Calculated properties

[LAK] C1 Si7 in Amm2, orthorhombic, pressure: 1.5 GPa: density of states within about 0.2 eV of the Fermi energy = 0.041 states/eV per atom
[DFT-PBEsol] Zr-Pt-Ga compound Zr₆PtGa₂ in P6̄2m, hexagonal: density of states within about 0.2 eV of the Fermi energy = 1.041 states/eV per atom
[TPSS] ruthenium monosilicide in P6₃/mmc, hexagonal: density of states within about 0.2 eV of the Fermi energy = 0.300 states/eV per atom, mean Fermi velocity ⟨vF⟩ = 4.547 10⁵ m/s, E − E(P213) = 768.3 meV/atom
[r2SCAN+D3(BJ)] fcc calcium: density of states within about 0.2 eV of the Fermi energy = 1.184 states/eV per atom, mean Fermi velocity ⟨vF⟩ = 4.648 10⁵ m/s, intraband plasma frequency ωp (isotropic average) = 4.665 eV, direction-averaged resistivity scaling figure of merit (ρ0λ) = 12.61 10⁻¹⁶ Ω m²
[DFT (LDA)] Sc-Ni-Sn compound Sc₂Ni₂Sn in P4/mbm, tetragonal, uniaxial strain ∥ [001]: -1.5%: density of states within about 0.2 eV of the Fermi energy = 0.669 states/eV per atom
[PBE+U] EuO in Fm-3m (remark: doubtful: the result may owe much to the strain of another method's geometry): density of states within about 0.2 eV of the Fermi energy = 0.132 states/eV per atom, electron spin polarization in an energy window around EF = 99.78 %
[DFT-PBEsol] gold silver antimonide (Au₃AgSb) in P2/m, monoclinic, using the Au₃InSb cell parameters: density of states within about 0.2 eV of the Fermi energy = 0.365 states/eV per atom
[AM05] Cu2 H1 P1 in P6̄m2, hexagonal, pressure: 6 GPa: density of states within about 0.2 eV of the Fermi energy = 0.340 states/eV per atom, mean Fermi velocity ⟨vF⟩ = 6.752 10⁵ m/s